{"formula": "CsSn2F5", "sg": "I4/mmm, tetragonal", "xc": "HISS", "theoretical lowest direct bandgap [eV]": 4.402}